Calculated properties

* GaAs (gallium arsenide) [P2/m, #10]: PBEsol density of states within about 0.2 eV of the Fermi level 0.454 states/eV per atom, mean Fermi velocity 12.09 10⁵ m/s
* PdGeS4 [P2/m, #10]: HSE06+D3(BJ) computed band gap 0.97 eV
* Co-Ni compound CoNi3 [I4/mmm, #139]: SevenNet-l3i5 (machine-learned potential) bulk modulus 235 GPa
* γ-TiAl [P4/mmm]: SG4 elastic constant C13 91.16 GPa, elastic constant C33 175.6 GPa, elastic constant C44 119.9 GPa, Poisson's ratio (Hill average) 0.252, longitudinal speed of sound in a polycrystal 7.394 km/s, transverse speed of sound in a polycrystal 4.256 km/s; vs expt.: TiAl (γ, P4/mmm): Poisson's ratio 0.238
* Sn4Zn3PbSe2Te6 [Pm, #6]: PET-OMAD-S (machine-learned potential) volume 28.8 Å³ per atom
* YNiSb (yttrium nickel antimonide) [F-43m, #216], (001) biaxial strain, ε = -1.6%: r2SCAN density 7.225 g/cm³, mean distance to the nearest neighbour 2.720 Å, shortest distance from Ni to its first shell of neighbours 2.720 Å, longest distance from Ni to its first shell of neighbours 2.720 Å, strain normal to the (001) plane 0.753 %
* Ti-Cu-Al compound Ti5Cu6Al [Immm, #71], (010) biaxial strain, ε = +0.8%: r2SCAN density of states within about 0.4 eV of the Fermi level 0.675 states/eV per atom, spin polarisation near the Fermi level 16.83 %, largest spin moment on one atom 0.965 μB, energy relative to the unstrained cell 0.749 meV/atom, mean in-plane stress, positive in tension 1.029 GPa
* Pb5SnS6 (lead tin sulfide) [P2/m, #10], under an applied pressure of 3 GPa: BEEF-vdW computed band gap 0.23 eV
* CH4N2Se [Pmc21, #26], applied [100]–[001] shear of +1.8%: rVV10 electron effective mass 2.20 electron masses
* SeOCl2 [P21/m, #11], under an applied pressure of 1.5 GPa: HSE06+D3(BJ) computed band gap 3.71 eV
* Pd-Ni-Sn compound PdNiSn2 [P4mm, #99]: sX-LDA density of states within about 0.2 eV of the Fermi level 0.278 states/eV per atom, mean Fermi velocity 9.367 10⁵ m/s
* Hf3Ti3GeSi2 [P-62m, #189]: r2SCAN lattice constant a 7.021 Å, lattice constant c 3.644 Å, density 8.622 g/cm³, mean distance to the nearest neighbour 2.659 Å